DFT results

Q: What does TASK give for a Ge DB backed by three Ge atoms near the Ge(001)/SiO<sub>2</sub> interface (at a depth of 0.7 Å in the Ge from interface 1) (remark: one site in one model; one charge is only metastable; the same calculation in HSE06 failed its lab check on Si and SiC)?
A: The defect level (+1/0) above E<sub>V</sub> of germanium is -0.67 eV and the defect level (0/-1) above E<sub>V</sub> of germanium is -0.19 eV.

Q: What does a mean-field microkinetic model on RPBE//rev-vdW-DF2 (worse than guessing on published processes) give for thermal ALD of Ru on Ru(0001) from Ru(dmbd)(CO)3, then CH3CH(CH3)OH (doses: 10 Pa for 2 s then 100 Pa for 10 s, with 5 s purges, dmbd: 2,3-dimethylbutadiene) (remark: this model missed its lab check; the model has no sink for the precursor's carbon, so any that stays limits growth; no growth of Ru, with solid C favoured; that may be false, as this functional puts deposition too far uphill)?
A: The net growth per cycle (GPC) of Ru at 100 °C is 0.00 atoms/nm², the net growth per cycle (GPC) of Ru at 200 °C is 0.00 atoms/nm² and the net growth per cycle (GPC) of Ru at 300 °C is 0.00 atoms/nm².

Task: estimate the RPBE//rev-vdW-DF2 result for the elementary step *ZnCl + *H → *Zn + *HCl over Ni(111) (remark: no saddle was found on the path; the top lies below the separated reactants or products).
Answer: E<sub>max</sub>(proposed path) − ΣE(separately adsorbed reactants) 1.56 eV

Q: What does LAK on r²SCAN geometries give for SiGe (F-43m) with B on 3.7% of the Si sites (8.7×10²⁰ cm⁻³) (ordered alloy, periodic array of neutral dopants, at the undoped r2SCAN lattice, no spin-orbit coupling) (remark: not checked against measurements)?
A: The free holes per dopant is 1.

Q: What does LAK on r²SCAN geometries give for Ta-substituted SnO<sub>2</sub> (P42/mnm, Sn-site dopant fraction x = 6.25%, N_Ta = 1.7×10²¹ cm⁻³) (periodically repeated neutral dopants, lattice constants fixed at the undoped r2SCAN values, no SOC) (remark: not checked against measurements; dopant states pin the Fermi level, so the carrier count is an estimate)?
A: The ε<sub>F</sub> − ε<sub>c</sub> for rigid undoped-host bands at matched electron concentration is 1.346 eV and the density of states at the Fermi energy for a rigid-band model of the pristine host with equal electron density is 1.9e+21 per eV per cm³.

Task: estimate the LAK on r²SCAN geometries result for an O atom (bonded to 2 Ga and 2 Zn; 3.12 Å from the defect) at an O vacancy (charge 0; the missing O was bonded to 4 Zn; nearest metals Zn at 1.6 Å, Zn at 1.7 Å, Zn at 1.7 Å, Zn at 1.9 Å and Zn at 3.7 Å) in amorphous Ga-Zn oxide (Ga:Zn = 1:5) (remark: such values missed their lab check; a learned potential made the glass).
Answer: ¹⁷O QCC (C_Q) 2.24 MHz

Q: What does r²SCAN-D4/SMD//B3LYP-D4 give for the Si–N bond-breaking reaction between HF<sub>2</sub>⁻ and a cluster mimicking silicon nitride (Si(OH)<sub>3</sub>-NHSiF<sub>3</sub>) under aqueous conditions (3 additional explicit H₂O, etchant at 1 mol L⁻¹, associative reaction path) (remark: this method missed its lab check; a lower path may exist; ωB97M-V's Si-N barriers are far below those from measured etch rates)?
A: The Gibbs energy of activation at 25 °C taken as the largest increase from the reactants or any preceding minimum is 72.4 kJ/mol and the log10 of the pseudo-first-order Eyring rate constant per bond in s⁻¹ at 25 °C and 1 mol/L etchant is 0.1.

Q: What does transition-state theory on r²SCAN+rVV10 give for the reaction Ru(tmm)(CO)3 → Ru(tmm)(CO)2* + CO (Ru(tmm)(CO)3 = tricarbonyl(trimethylenemethane)ruthenium) at a full inhibitor layer of CF3COOH (bound by CF3COOH + OH* → C2O2F3* + H2O; 3.4 per nm²), less one molecule per cell, on amorphous SiO2 with 4.1 OH per nm² (1.45 nm² cell, gas at 10 Pa) (remark: not checked against measurements; an unconfirmed saddle; one patch of a glass that a learned potential made; the slab has a lower form; with estimated vibrations)?
A: The log10 of the pre-exponential factor for the reaction from the adsorbed state in s⁻¹ at 250 °C is 11.9 and the log10 of the first-order rate constant for reaction of the adsorbed species, in s⁻¹, at 250 °C is -6.2.